Computed values

ordered Hf0.5Zr0.5O2 in Pc, defect pair of a hydrogen interstitial defect and yttrium replacing zirconium, net magnetization 1 μB (q = -1), 0 μB (q = -2), metastable geometry for q = -1
functional: DD-r2SCAN + one-dimensional multiphonon theory with HSE06 coupling
remark: one charge is never the lowest (negative U); the host also self-traps holes; depends on where the coupling is taken; such values missed their lab check badly, and real capture can be far faster
hole capture cross-section σp at 300 K via direct multiphonon emission, defect charge q = -2 before capture: 2.5e-15 cm²

wurtzite GaN in P63mc, B on Ga's site next to a vacancy of N, net spin 1 μB at charge +2 and 0 μB at charge +1, in a metastable form at charge +1
functional: DD-r2SCAN + one-dimensional multiphonon theory with HSE06 coupling
remark: one charge is never the lowest (negative U); such values missed their lab check badly, and real capture can be far faster
hole capture cross-section σp at 300 K via direct multiphonon emission, defect charge q = +1 before capture: 1.5e-17 cm²

wurtzite AlN, silver replacing aluminum, spin state with total moment 1 μB for defect charge -1 and 0 μB for defect charge -2
functional: DD-r2SCAN + one-dimensional multiphonon theory with HSE06 coupling
remark: the carrier changes its orbital on the way; from an extrapolated curve; other routes probably dominate; such values missed their lab check badly, and real capture can be far faster
hole capture cross-section σp at 300 K via direct multiphonon emission, defect charge q = -2 before capture: 1.5e-23 cm²

alpha-quartz SiO2 in P3221, Mg on Si's site next to P on Si's site, net spin 0 μB at charge +1 and 1 μB at charge 0, in a metastable form at charge 0
functional: DD-r2SCAN + one-dimensional multiphonon theory with HSE06 coupling
remark: it has rearranged away from the named sites; a lower electronic state was found; one vibration describes it poorly; such values missed their lab check badly, and real capture can be far faster
hole capture cross-section σp at 300 K via direct multiphonon emission, defect charge q = 0 before capture: 2.3e-24 cm²

zinc-blende GaAs in F-43m, Se on As's site next to interstitial H, net spin 0 μB at charge +2 and 1 μB at charge +1, in a metastable form at charge +1
functional: HSE06 + one-dimensional multiphonon theory
remark: one charge is never the lowest (negative U); the pair isn't bound at some charges; such values missed their lab check badly, and real capture can be far faster
hole capture cross-section σp at 300 K via direct multiphonon emission, defect charge q = +1 before capture: 2.6e-20 cm²
hole capture cross-section σp at 150 K via direct multiphonon emission, defect charge q = +1 before capture: 1.5e-22 cm²
hole capture cross-section σp at 450 K via direct multiphonon emission, defect charge q = +1 before capture: 3.6e-19 cm²
hole capture coefficient Cp at 300 K by direct multiphonon capture, initial charge state +1: 4e-13 cm³/s
Ea of the hole-capture cross-section σp(T) around 300 K (initial charge state q = +1): 0.18 eV

β-Ga2O3 in C2/m, defect pair of a vacant gallium site and magnesium replacing gallium, Ga sites with 4 O ligands, mean bond length 1.84 Å, and 6 O ligands, mean bond length 2.00 Å, net spin moment 2 μB when the charge is -2 and 1 μB when it is -3, metastable geometry at charge -2
functional: r2SCAN + one-dimensional multiphonon theory with HSE06 coupling
remark: the pair isn't bound at some charges; an unsure charge correction; the host also self-traps holes; its two charges lie on unlike sites; from an extrapolated curve; other routes probably dominate; near or past the s-wave limit, so it only shows fast capture; such values missed their lab check badly, and real capture can be far faster
hole capture cross-section σp at 300 K via direct multiphonon emission, defect charge q = -3 before capture: 9.6e-14 cm²

4H-SiC in P63mc, N on C's site next to a vacancy of Si, on the hexagonal site of C and the quasi-cubic site of Si, net spin 2 μB at charge -1 and 1 μB at charge -2
functional: DD-r2SCAN + one-dimensional multiphonon theory with HSE06 coupling
remark: from an extrapolated curve; such values missed their lab check badly, and real capture can be far faster
direct multiphonon-emission cross section for conduction-band electron capture at 300 K, q = -1: 3.3e-21 cm²

diamond-cubic Ge, defect pair of carbon on a lattice site and bismuth on a lattice site, spin state with total moment 0 μB for defect charge +1 and 1 μB for defect charge 0
functional: HISS + one-dimensional multiphonon theory with HSE06 coupling
remark: from an extrapolated curve; near or past the s-wave limit, so it only shows fast capture; such values missed their lab check badly, and real capture can be far faster
direct multiphonon-emission cross section for conduction-band electron capture at 300 K, q = +1: 9.4e-14 cm²

baddeleyite (ZrO2), silver replacing zirconium, spin state with total moment 0 μB for defect charge -1 and 1 μB for defect charge -2
functional: HISS + one-dimensional multiphonon theory with HSE06 coupling
remark: the host also self-traps holes; other routes probably dominate; such values missed their lab check badly, and real capture can be far faster
hole capture cross-section σp at 300 K via direct multiphonon emission, defect charge q = -2 before capture: 4.7e-17 cm²

wurtzite ZnO, oxygen interstitial, spin state with total moment 1 μB for defect charge +1 and 0 μB for defect charge 0
functional: HSE06 + one-dimensional multiphonon theory
remark: from an extrapolated curve; such values missed their lab check badly, and real capture can be far faster
hole capture cross-section σp at 300 K via direct multiphonon emission, defect charge q = 0 before capture: 2.3e-16 cm²
hole capture cross-section σp at 150 K via direct multiphonon emission, defect charge q = 0 before capture: 2.4e-16 cm²
hole capture cross-section σp at 450 K via direct multiphonon emission, defect charge q = 0 before capture: 2.2e-16 cm²
hole capture coefficient Cp at 300 K by direct multiphonon capture, initial charge state 0: 2.1e-09 cm³/s
Ea of the hole-capture cross-section σp(T) around 300 K (initial charge state q = 0): 0.00 eV

A-La2O3, vanadium replacing lanthanum, spin state with total moment 0 μB for defect charge +2 and 1 μB for defect charge +1
functional: DD-r2SCAN + one-dimensional multiphonon theory with HSE06 coupling
remark: from an extrapolated curve; other routes probably dominate; depends on where the coupling is taken; such values missed their lab check badly, and real capture can be far faster
direct multiphonon-emission cross section for conduction-band electron capture at 300 K, q = +2: 2.5e-20 cm²

bixbyite Y2O3, bismuth replacing yttrium, Y site surrounded by 6 O atoms averaging 2.28 Å away, m_tot(q = -1) = 1 μB, m_tot(q = -2) = 0 μB, q = -2 not in its ground-state configuration
functional: HISS + one-dimensional multiphonon theory with HSE06 coupling
remark: one charge is never the lowest (negative U); such values missed their lab check badly, and real capture can be far faster
direct multiphonon-emission cross section for conduction-band electron capture at 300 K, q = -1: 4.4e-17 cm²